DFT results

## free pair of neutral phosphorus and osmium atoms, zero of energy at infinitely separated atoms, lowest electronic state obtained
scalar-relativistic ωB97M-V results
remark: not checked against measurements; lacks spin-orbit coupling, which matters here
energy relative to the separated atoms at R = 1.5 Å: 7.008 eV
energy relative to the separated atoms at R = 1.6 Å: 1.985 eV
energy relative to the separated atoms at R = 1.8 Å: -2.691 eV
energy relative to the separated atoms at R = 2 Å: -3.579 eV

## free pair of neutral boron and iron atoms, zero of energy at infinitely separated atoms, lowest electronic state obtained
scalar-relativistic ωB97M-V results
remark: not checked against measurements
energy relative to the separated atoms at R = 0.1 Å: 9350.8 eV
energy relative to the separated atoms at R = 0.125 Å: 6534.9 eV
energy relative to the separated atoms at R = 0.15 Å: 4781.1 eV
energy relative to the separated atoms at R = 0.2 Å: 2758.6 eV
energy relative to the separated atoms at R = 0.25 Å: 1699.7 eV
energy relative to the separated atoms at R = 0.3 Å: 1107.0 eV

## free pair of neutral zirconium and xenon atoms, zero of energy at infinitely separated atoms, lowest electronic state obtained
scalar-relativistic r2SCAN results
remark: not checked against measurements; r2SCAN's free Zr atom has a configuration that isn't the lowest in CCSD(T)
energy relative to the separated atoms at R = 1.8 Å: 15.95 eV
energy relative to the separated atoms at R = 2 Å: 7.805 eV
energy relative to the separated atoms at R = 2.2 Å: 3.675 eV
energy relative to the separated atoms at R = 2.4 Å: 1.598 eV
energy relative to the separated atoms at R = 2.6 Å: 0.616 eV
energy relative to the separated atoms at R = 2.8 Å: 0.178 eV

## free pair of neutral zirconium and silver atoms, zero of energy at infinitely separated atoms, lowest electronic state obtained
scalar-relativistic r2SCAN results
remark: not checked against measurements
energy relative to the separated atoms at R = 0.7 Å: 929.5 eV
energy relative to the separated atoms at R = 0.8 Å: 551.1 eV
energy relative to the separated atoms at R = 0.9 Å: 329.0 eV
energy relative to the separated atoms at R = 1 Å: 201.8 eV

## an isolated pair of neutral Mn and In atoms, lowest electronic state found, relative to the separate atoms
scalar-relativistic LDA results
remark: not checked against measurements
energy relative to the separated atoms at R = 0.7 Å: 589.4 eV
energy relative to the separated atoms at R = 0.8 Å: 354.5 eV
energy relative to the separated atoms at R = 0.9 Å: 225.4 eV
energy relative to the separated atoms at R = 1 Å: 147.7 eV
energy relative to the separated atoms at R = 1.1 Å: 97.15 eV
energy relative to the separated atoms at R = 1.2 Å: 63.74 eV

## free pair of neutral lithium and nitrogen atoms, zero of energy at infinitely separated atoms, lowest electronic state obtained
scalar-relativistic PBE0 results
remark: not checked against measurements
energy relative to the separated atoms at R = 0.6 Å: 35.42 eV
energy relative to the separated atoms at R = 0.7 Å: 22.62 eV
energy relative to the separated atoms at R = 0.8 Å: 15.16 eV
energy relative to the separated atoms at R = 0.9 Å: 10.24 eV
energy relative to the separated atoms at R = 1 Å: 6.818 eV
energy relative to the separated atoms at R = 1.1 Å: 4.368 eV

## free pair of neutral phosphorus and tellurium atoms, zero of energy at infinitely separated atoms, lowest electronic state obtained
scalar-relativistic r2SCAN results
remark: not checked against measurements
energy relative to the separated atoms at R = 0.25 Å: 8247.9 eV
energy relative to the separated atoms at R = 0.3 Å: 5507.7 eV
energy relative to the separated atoms at R = 0.35 Å: 3791.7 eV
energy relative to the separated atoms at R = 0.4 Å: 2666.4 eV
energy relative to the separated atoms at R = 0.45 Å: 1930.9 eV
energy relative to the separated atoms at R = 0.5 Å: 1440.4 eV

## free pair of neutral silicon and gallium atoms, zero of energy at infinitely separated atoms, lowest electronic state obtained
scalar-relativistic CCSD(T) results
remark: not checked against measurements
energy relative to the separated atoms at R = 0.5 Å: 854.0 eV
energy relative to the separated atoms at R = 0.7 Å: 284.0 eV
energy relative to the separated atoms at R = 0.8 Å: 165.7 eV
energy relative to the separated atoms at R = 0.9 Å: 101.3 eV
energy relative to the separated atoms at R = 1 Å: 64.86 eV
energy relative to the separated atoms at R = 1.1 Å: 42.66 eV